First-principles data

* Si(100)-(2×1):F with one F per dimer atom, etch step (*Ge)(*Si)SiF2 + HF(g) → (*Ge)SiF3 + *SiH (HF breaking the Si-Si back bond; once the site has reacted with 1 F2; Ge in place of one of the site's Si neighbours), 1.18 nm² surface cell: HSE06-D3(BJ)//r²SCAN+rVV10 (remark: r2SCAN+rVV10 missed its lab check on barriers) forward barrier from the adsorbed state 1.53 eV, TS energy relative to isolated reactants 1.27 eV, energy barrier for the reverse reaction 2.33 eV, largest energy rise from any state to a later one on the reaction profile (overall barrier) 1.53 eV